FeIr3 (space group Pm-3m), tin-on-iridium substitution, substitution level 1/24 / r²SCAN / a 3.828 angstrom / ⟨dNN⟩ (dopant site, 12-fold coordination) 2.767 angstrom / per-atom volume change ΔV/V0 1.316 %
HfSeTe (space group I-4m2), Sb substituting for Se, 1 in 8 / r²SCAN / a 7.902 angstrom / length of lattice vector c 11.32 angstrom / ⟨dNN⟩ (dopant site, 3-fold coordination) 2.899 angstrom / per-atom volume change ΔV/V0 0.009 %
nickel chloride (space group P63mc), tellurium-on-chlorine substitution (site 2 of 2), substitution level 1/16 / r2SCAN+rVV10 / a 3.462 angstrom / length of lattice vector c 11.73 angstrom / ⟨dNN⟩ (dopant site, 3-fold coordination) 2.581 angstrom / per-atom volume change ΔV/V0 3.291 %
Pb4Se3Te (space group P4/mmm) / HSE / a 4.427 angstrom / length of lattice vector c 12.54 angstrom / crystallographic density Dx 8.061 g/cm3 / mean nearest-neighbour (NN) spacing 3.087 angstrom / shortest interatomic contact 3.041 angstrom
Ca5Pd4Au (space group P4/mmm) / r²SCAN / a 3.540 angstrom / length of lattice vector c 17.49 angstrom / crystallographic density Dx 6.238 g/cm3 / mean nearest-neighbour (NN) spacing 3.045 angstrom / shortest interatomic contact 3.036 angstrom
Y2Rh3Sn5 (space group P21), aluminum-on-tin substitution (site 5 of 5), substitution level 1/20 / r²SCAN / a 4.411 angstrom / b-axis length 7.184 angstrom / length of lattice vector c 13.35 angstrom / ⟨dNN⟩ (dopant site, 12-fold coordination) 3.026 angstrom / per-atom volume change ΔV/V0 -0.725 %
chalcopyrite copper gallium diselenide, platinum-on-copper substitution, 10% Pt doping / r²SCAN / a 5.648 angstrom / length of lattice vector c 11.01 angstrom / ⟨dNN⟩ (dopant site, 4-fold coordination) 2.479 angstrom / per-atom volume change ΔV/V0 0.651 %
TaRu5Al4 (space group P4/mmm), manganese-on-ruthenium substitution (next to 4 Al, 6 Ru and 4 Ta), substitution level 1/20 / r²SCAN / a 3.035 angstrom / length of lattice vector c 14.94 angstrom / ⟨dNN⟩ (dopant site, 14-fold coordination) 2.792 angstrom / per-atom volume change ΔV/V0 -0.569 %